Calculated properties

compound; system; functional; result
gaseous Ag(hfac); hfac: hexafluoroacetylacetonato; PBE0-D3(BJ); "d(Ag-O), centre to ligand 2.201 Å; partial charge on the central Ag from IAO population analysis 0.79 e; net Bader charge on the Ag center 0.75 e"
gaseous [Ag(OtBu)]2; -; PBE0-D3(BJ); "d(Ag-O), centre to ligand 2.215 Å; partial charge on the central Ag from IAO population analysis 0.67 e; net Bader charge on the Ag center 0.61 e; spacing between the two central atoms 2.875 Å"